Computed values

| formula | symmetry | theory | result | experiment |
|---|---|---|---|---|
| α-cobalt | P6$_{3}$/mmc | BLYP | C$_{33}$ 344 GPa; C$_{44}$ 79.2 GPa; C$_{66}$ 79.2 GPa | C33 358.1 GPa (hcp, single crystal, 298 K, adiabatic), C44 75.5 GPa (hexagonal, single crystal, adiabatic), C66 71 GPa (hcp, 298 K) |
| orthorhombic europium manganite | - | HSEsol | calculated bandgap 1.58 eV | - |